Calculated properties

zircon-type lutetium orthoarsenate, gap: HSE06, wavelength: 355, thickness: 500 by r2SCAN meta-GGA → theoretical EP at the smallest direct gap 0.00 eV
chalcopyrite cadmium tin diphosphide (space group I4̄2d) by r2SCAN meta-GGA → theoretical EP at the smallest direct gap 3.88 eV